We ran hybrid DFT (HSE06) on AuSi$_{4}$Sb$_{2}$ (C2/m) (ε$_{biax}$ = +2% in the (001) plane) and found that its calculated bandgap is 0.00 eV.
When WSe$_{3}$ (P4/mbm) is calculated with hybrid DFT (HSE06), the calculated bandgap is 0.84 eV.
We ran DFT (PBEsol) on YLuAu$_{4}$O$_{8}$ (I$\bar{4}$) and found that its calculated bandgap is 0.00 eV.
When ordered Mg$_{0.2}$Cd$_{0.8}$S$_{0.2}$Te$_{0.8}$ (I$\bar{4}$m2) is calculated with vdW-DF3-opt1, the calculated bandgap is 0.81 eV.
We ran DFT (PBEsol) on Cu$_{2}$GaMnSe$_{4}$ (Ama2) (remark: not the ground state) and found that its calculated bandgap is 0.00 eV.
When C$_{10}$H$_{5}$Cl$_{2}$NO$_{2}$ (P$\bar{1}$) is calculated with evGW0@r2SCAN, the calculated bandgap is 5.44 eV.
When SrYAgSe3 (Cmcm) (+0.5% biaxial strain in the (100) plane) is calculated with r2SCAN+rVV10, the calculated bandgap is 1.74 eV.
We ran DFT (r2SCAN) on Hf$_{2}$Se$_{3}$ (C2/m) (cell parameters taken from Hf$_{2}$S$_{3}$) and found that its calculated bandgap is 0.00 eV.
When CuAu-type CuInS$_{2}$ (ε$_{biax}$ = -1.6% in the (001) plane) is calculated with rMS-RPBEl, the calculated bandgap is 0.19 eV. As measured, unstrained CuInS2 (I-42d) has a band gap of 1.53 eV (bulk).
We ran hybrid DFT (HSE06) on Pt5SSe4Te5 (P3m1) and found that its calculated bandgap is 0.00 eV.
We ran CAM-B3LYP on α-Sn2P2O7 (P21/c) and found that its calculated bandgap is 7.59 eV.
When V$_{3}$Fe$_{2}$Pt (P3m1) (cell parameters taken from Mn$_{3}$Fe$_{2}$Pt) is calculated with hybrid DFT (HSE06), the calculated bandgap is 0.00 eV.